At the PBEsol ΔSCF on r2SCAN+rVV10 geometries level, a surface W atom (bonded to 10 W, and to C of the adsorbate; level with the adsorbate-free surface's top heavy atom; one of 2 alike) beside the adsorbed product of the step RuCp2 → Ru(C5H5)* + C5H5* on adsorbate-free W (110) facet (coverage 0.88 per nm²) (remark: its lab check passed, but had no case like this; the product may have lower forms) shows a core-level W 4f7/2 binding energy (from the Fermi level, calibrated to one measured line) of 31.12 eV and a core-level W 4f7/2 binding-energy shift (relative to the substrate's own line) of -0.27 eV.
At the RPBE ΔSCF on r2SCAN+rVV10 geometries level, a W atom (in Cl3W; bonded to 3 Cl, and to 3 Ru of the surface) of reacted WCl5 (split into Cl3W (on Ru) and 2 × Cl (on Ru)) on bare Ru(0001) (coverage 0.99 per nm²) (remark: its lab check passed, but had no case like this; its calibration, in a metal, may not carry over; other products may be lower; less sure for a transition metal in a compound) shows a core-level W 4f7/2 binding energy (from the Fermi level, calibrated to one measured line) of 32.00 eV.